According to r2SCAN, H bound to the Nb vacancy in NbB2 in P6/mmm, hexagonal (H next to 1 B) (remark: the real crystal is probably full of vacancies, unlike this ideal one) has a minimum H-B distance of 1.34 angstrom, a d(H–nearest occupied ideal B site) of 1.39 angstrom and an off-centre distance of H from the nearest Nb vacancy site of 1.5 angstrom.